DFT results

Al/Ni-terminated NiAl(110) with adsorbed AlCl2F by rev-vdW-DF2 => shortest adsorbate-to-substrate Al–Ni bond distance 2.33 Å, shortest bond between an Al atom of the adsorbate and an Al atom of the surface 2.86 Å, shortest adsorbate-to-substrate Cl–Al bond distance 2.50 Å, shortest adsorbate-to-substrate F–Al bond distance 1.91 Å, r_max(Al–Cl), adsorbate-internal bonds 2.26 Å, Al–F bond length in the adsorbate 1.82 Å